{"formula": "In4Al3As4Bi3", "sg": "R3m", "xc": "rMS-RPBEl", "density of states within about 0.4 eV of the Fermi level [states/eV per atom]": 0.105}
{"formula": "ReWMoTaSe8", "sg": "Pmm2", "xc": "HSE06+D3(BJ)", "density of states within about 0.4 eV of the Fermi level [states/eV per atom]": 0.271}
{"formula": "GaIn5NAs5", "sg": "Cm", "xc": "DFT (LDA)", "density of states within about 0.4 eV of the Fermi level [states/eV per atom]": 0.135}
{"formula": "Sc3As2Se", "sg": "P63/mmc", "case": "uniaxial strain ε = -3% along [0001]", "xc": "vdW-DF-cx", "density of states within about 0.4 eV of the Fermi level [states/eV per atom]": 0.309}
{"formula": "VCo3", "sg": "P63/mmc", "case": "-3% biaxial strain in the (10-10) plane, other dimensions held", "xc": "DFT-HSE06", "density of states within about 0.4 eV of the Fermi level [states/eV per atom]": 0.321, "energy relative to the unstrained cell [meV/atom]": 44.63, "mean in-plane stress, positive in tension [GPa]": -24.78}
{"formula": "In2Ag2Au7", "sg": "C2/m", "case": "+1% [001] uniaxial strain, lateral dimensions fixed", "xc": "WC", "density of states within about 0.4 eV of the Fermi level [states/eV per atom]": 0.298}
{"formula": "TaGe2", "sg": "Pnma", "xc": "DFT-PBEsol", "density of states within about 0.4 eV of the Fermi level [states/eV per atom]": 0.465}
{"formula": "Ta2NbMo3", "sg": "I4/mmm", "case": "I4/mmm order with 56% unlike pairs", "xc": "DFT-PBEsol", "density of states within about 0.4 eV of the Fermi level [states/eV per atom]": 0.729, "energy relative to the P4/mmm order [meV/atom]": 0.615}